ZrAgZnIn (Cmm2) by SOGGA -> electronic DOS in a window of about ±0.4 eV centered on the Fermi energy 0.456 states/eV per atom
V6C5 (C2/m), same cell size and shape as Nb6C5 by r2SCAN meta-GGA -> electronic DOS in a window of about ±0.4 eV centered on the Fermi energy 0.646 states/eV per atom
TiMo3S6Te2 (P3m1), biaxially strained by -1.5% in the (0001) plane by r²SCAN+D3(BJ) -> electronic DOS in a window of about ±0.4 eV centered on the Fermi energy 0.162 states/eV per atom, E(ε) − E(0) 6.605 meV atom⁻¹, mean in-plane stress σ∥ (positive = tensile) -3.662 GPa
Mg2PdPtH8 (C2/m) by HSE06 hybrid DFT -> electronic DOS in a window of about ±0.4 eV centered on the Fermi energy 0.029 states/eV per atom
Y3Lu3Al2O2 (Fmmm) by r2SCAN meta-GGA -> electronic DOS in a window of about ±0.4 eV centered on the Fermi energy 0.572 states/eV per atom, maximum zone-centre phonon frequency ω_max of the modelled cell 428.2 cm⁻¹
HfNbO4 (I41md) by DFT-LDA -> electronic DOS in a window of about ±0.4 eV centered on the Fermi energy 0.512 states/eV per atom
scandium disilicide (P21/m) by HISS -> electronic DOS in a window of about ±0.4 eV centered on the Fermi energy 0.304 states/eV per atom
MnFe7N2 (I4/mmm) by GGA-PBEsol (remark: doubtful) -> electronic DOS in a window of about ±0.4 eV centered on the Fermi energy 1.030 states/eV per atom, spin polarization near EF -5.32 %, shear modulus (VRH average) 106.9 GPa, polycrystalline Young's modulus (Hill) 269.6 GPa, maximum zone-centre phonon frequency ω_max of the modelled cell 778.1 cm⁻¹, largest local spin magnetic moment μ_spin 2.843 Bohr magnetons